DFT results

HSE06 predicts that wurtzite Ga0.75Sc0.25N with 2.08% La on the cation sublattice (stress-free, Ga35Sc12LaN48 SQS supercell, one configuration) (remark: this method missed its lab check) has a calculated band gap (counting any defect levels) of 3.53 eV.
HSE06 on r²SCAN+rVV10 geometries gives wurtzite AlN with Lu on 16.7% of the cation sites ((0001) film at +3% biaxial strain, one quasi-random Al40Lu8N48 cell, lowest unconstrained path found for polarization reversal in 48 formula units) a calculated band gap (at the transition state) of 4.05 eV.
LDA gives antipolar orthorhombic Pbca Hf0.25Zr0.75O2 with 1.56% uncompensated O vacancies on the O sites (stress-free, Zr24Hf8O63 SQS supercell, one configuration) (remark: not checked against measurements) a calculated band gap (counting any defect levels) of 1.33 eV.
PBEsol predicts that t-phase (P42/nmc) ZrO2 with 12.5% Ge substitution on the cation sublattice in a clustered, adjacent-site configuration (Zr28Ge4O64 supercell, zero stress) (remark: not checked against measurements) has a calculated band gap (counting any defect levels) of 3.59 eV.
HSE06 on r²SCAN+rVV10 geometries predicts that ZrO2 (polar orthorhombic, No. 29) doped with Ta on 3.12% of cation sites and N on 1.56% of anion sites (σ = 0, Zr31TaO63N SQS (one configuration), homogeneous P reversal through P4_2/nmc) has a calculated band gap (at the transition state) of 5.19 eV.
LDA gives lanthanum-doped monoclinic ZrO2 (P21/c) with a dopant cation fraction of 6.25%, compensating oxygen vacancies at a site fraction of 1.56% and the dopants filling neighboring cation planes one by one along the polar phase's c direction (Zr30La2O63 supercell, zero stress) (remark: not checked against measurements) a calculated band gap (counting any defect levels) of 3.46 eV.
HSE06 on r²SCAN+rVV10 geometries gives wurtzite AlN with 8.33% In on the cation sublattice ((0001) film with εxx = εyy = +3% in the film plane, one Al44In4N48 SQS supercell, all dipoles reversed together via the layered hexagonal structure) a calculated band gap (at the transition state) of 4.10 eV.
LDA predicts that rutile-type TiO2 with 2 Y and 1 Mo substituted on the Ti sublattice per 8-formula-unit cell (minimum-energy arrangement among those tried, cell and ions relaxed to zero stress, Imm2) (remark: not checked against measurements) has a calculated band gap of 2.35 eV.
HSE06 on r²SCAN+rVV10 geometries gives polar orthorhombic (Pca21) HfO2 with Ti on 9.38% of the cation sites (stress-free, one quasi-random Hf29Ti3O64 cell, uniform polarization reversal with oxygen crossing the cation planes, through Pbcm) a calculated band gap (at the transition state) of 4.65 eV.
HSE06 on r²SCAN+rVV10 geometries gives polar orthorhombic (Pca21) HfO2 with Ti on 6.25% of the cation sites ((111) layer biaxially strained by +2%, one Hf30Ti2O64 quasirandom cell, no configurational averaging) (remark: not checked against measurements) a calculated band gap (counting any defect levels) of 4.66 eV.
PBEsol gives layered hexagonal (held flat) AlN with La on 16.7% of the cation sites (clamped to the wurtzite phase's (0001) plane at -1% biaxial strain, one quasi-random Al40La8N48 cell) (remark: the same calculation in HSE06 missed its lab check) a calculated band gap (counting any defect levels) of 1.64 eV.
HSE06 on r²SCAN+rVV10 geometries predicts that wurtzite GaN with 33.3% In on the cation sublattice ((0001) film with εxx = εyy = 0% in the film plane, one Ga32In16N48 SQS supercell, all dipoles reversed together via the layered hexagonal structure) has a calculated band gap (at the transition state) of 2.41 eV.
r²SCAN predicts that t-ZrO2 (space group P42/nmc) with 6.25% Ce placed in adjacent cation planes in turn, the planes perpendicular to c of the polar phase (Zr30Ce2O64 supercell, zero stress) (remark: not checked against measurements) has a calculated band gap (counting any defect levels) of 2.64 eV.
HSE06 on r²SCAN+rVV10 geometries predicts that the nonpolar orthorhombic Pbcn polymorph of HfO2 at cation fractions of 12.5% Sc and 12.5% Nb (stress-free, Hf24Sc4Nb4O64 SQS supercell, one configuration) (remark: not checked against measurements) has a calculated band gap (counting any defect levels) of 5.13 eV.
HSE06 on r²SCAN+rVV10 geometries predicts that the antipolar Pbca phase of HfO2 with 25% Ge substitution on the cation sublattice (stress-free, Hf24Ge8O64 SQS supercell, one configuration) (remark: not checked against measurements) has a calculated band gap (counting any defect levels) of 4.75 eV.
HSE06 on r²SCAN+rVV10 geometries gives layered hexagonal (held flat) AlN with Ca on 8.33% of the cation sites and Ta on 4.17% of the cation sites (stress-free, one quasi-random Al42Ca4Ta2N48 cell) (remark: this method missed its lab check) a calculated band gap (counting any defect levels) of 2.90 eV.
G0W0@r²SCAN on r²SCAN+rVV10 geometries predicts that polar orthorhombic (Pca21) ZrO2 ((001) film at -2% biaxial strain) (remark: not checked against measurements) has a calculated band gap of 5.78 eV.
HSE06 gives the tetragonal (P42/nmc) phase of Hf0.25Zr0.75O2 doped with Gd on 12.5% of cation sites, with 3.12% of the O sites vacant for charge compensation (stress-free, Zr21Hf7Gd4O62 SQS supercell, one configuration) (remark: not checked against measurements; the tetragonal cell is distorted, and is tetragonal only on average; 4f levels left out) a calculated band gap (counting any defect levels) of 5.62 eV.
HSE06 on r²SCAN+rVV10 geometries predicts that the antipolar Pbca phase of HfO2 with 6.25% Ti substitution on the cation sublattice (stress-free, Hf30Ti2O64 SQS supercell, one configuration) (remark: not checked against measurements) has a calculated band gap (counting any defect levels) of 4.70 eV.
HSE06 on r²SCAN+rVV10 geometries gives layered hexagonal GaN, held flat, with Hf substituted on 6.25% of cation sites and 2.08% of cation sites left vacant for charge compensation (stress-free, Ga44Hf3N48 SQS supercell, one configuration) (remark: this method missed its lab check) a calculated band gap (counting any defect levels) of 2.62 eV.
HSE06 on r²SCAN+rVV10 geometries predicts that anatase TiO2 with 2 Al for Ti and 1 O vacancy in 8 formula units (lowest arrangement found, (101) film at -2% biaxial strain, space group P-1) (remark: not checked against measurements; the anatase cell is partly reconstructed; functionals give different space groups; for one orientation of the dopants) has a calculated band gap of 4.38 eV.
LDA predicts that Al/W co-substituted Hf0.5Zr0.5O2 (monoclinic, P21/c) with cation fractions of 6.25% and 3.12%, respectively (stress-free, Zr15Hf14Al2WO64 SQS supercell, one configuration) (remark: not checked against measurements) has a calculated band gap (counting any defect levels) of 2.43 eV.
r²SCAN predicts that wz-AlN:Mg,Zr with 16.7% Mg and 16.7% Zr as percentages of all cation sites (stress-free, Al32Mg8Zr8N48 SQS supercell, one configuration) (remark: the same calculation in HSE06 missed its lab check) has a calculated band gap (counting any defect levels) of 2.38 eV.
HSE06 on r²SCAN+rVV10 geometries predicts that wurtzite AlN with 4.17% In on the cation sublattice (fully relaxed, one Al46In2N48 SQS, uniform switching through the layered hexagonal (P6_3/mmc) structure) has a calculated band gap (at the transition state) of 4.33 eV.